DFT results

Compound; Case; Theory; Remark; E_c (intrinsic, max. path slope, forward) [MV/cm]; E_c (intrinsic, max. path slope, backward) [MV/cm]
Y,V-codoped polar orthorhombic ZrO2 (Pca2₁) with 3.12% Y and 3.12% V on the cation sites; stress-free, one quasi-random Zr30YVO64 cell, uniform polarization reversal with the polar and spacer layers swapping roles; LDA; "the same calculation in r2SCAN+rVV10 missed its lab check; real films switch at far lower fields"; 7.8; 8.2
polar orthorhombic (Pca21) ZrO2 with In on 6.25% of the cation sites and compensating vacancies on 1.56% of the O sites; (111) film at -2% biaxial strain, one quasi-random Zr30In2O63 cell, uniform polarization reversal with the polar and spacer layers swapping roles; r2SCAN+rVV10; "this method missed its lab check; real films switch at far lower fields"; 7.4; 5.4